DFT results

Hf3PdN (space group #63) / DFT-r2SCAN / 450 nm reflectance 47 % / 550 nm reflectance 52 % / 633 nm reflectance 54 % / 650 nm reflectance 54 %
K2SnAs2S6 (space group #147) / r2SCAN+rVV10 / band center ε_4s − E_VBM of occupied As states -10.26 eV / 4p orbital population per As atom (occupied states) 2.8 / 3p orbital population per S atom (occupied states) 4.6 / band center ε_3p − E_VBM of occupied S states -2.11 eV
LaScP (space group P4/nmm) / DFT-r2SCAN / ⟨q_Bader⟩(La) 1.08 e / ⟨q_Bader⟩(Sc) 1.17 e / ⟨q_Bader⟩(P) -2.24 e
Zr6Pt2C (space group #14) / DFT-r2SCAN / principal component of the electric field gradient at the carbon site -0.32 ×10²¹ V/m² / carbon electric field gradient (EFG) asymmetry parameter 0.41
Cs8H3Br4Cl (space group #166) / r2SCAN+rVV10 / average electron effective mass 0.64 m_0
Zn3Sn (space group #2) / DFT-r2SCAN / unscreened free-carrier plasma energy ħω_p 5.46 eV / smallest eigenvalue of the unscreened plasma frequency tensor 3.80 eV / ħω of the lowest plasmon 12.54 eV / localised surface plasmon Q factor (−ε_1/ε_2) for 633 nm light 0.28 / solar-weighted absorptance of an optically thick sample 30 % / luminous transmittance T_lum for a 10 nm thin film 12 %
Co2TeO3 (space group #15) / r2SCAN+U / maximum spin moment within an atomic sphere 2.44 μB / total energy of the lowest non-AM ordering minus that of the lowest AM ordering -4.2 meV per magnetic atom
ilmenite-type CoMnO3 / GW (G0W0@r2SCAN) / calculated band gap 1.17 eV
La3Ga2Al3 (space group #63) / DFT-r2SCAN / ε_2^inter(3 eV) 12 / ε_2^inter(5 eV) 9.0
CaMnO(BO3) (space group #62) / r2SCAN+U / 3d orbital population per Mn atom (occupied states) 4.9 / band center ε_3d − E_VBM of occupied Mn states -3.68 eV / 2p orbital population per B atom (occupied states) 1.0 / band center ε_2p − E_VBM of occupied B states -5.61 eV / 2p orbital population per O atom (occupied states) 5.1 / band center ε_2p − E_VBM of occupied O states -3.76 eV
SrAuIn (space group P-62m) / DFT-r2SCAN / Sr 4d partial density of states at the Fermi level per eV per Sr atom 0.57 / Au 5d partial density of states at the Fermi level per eV per Au atom 0.072 / In 5s partial density of states at the Fermi level per eV per In atom 0.036 / In 5p partial density of states at the Fermi level per eV per In atom 0.68
Cs2GeSe4 (space group C2/m) / r2SCAN + spin-orbit coupling / SOC-induced valence-band spin splitting 0.00 meV / k-linear spin-splitting coefficient of the valence band 0.00 eV Å / spin splitting of the conduction band 0.00 meV / k-linear conduction-band spin-splitting coefficient 0.00 eV Å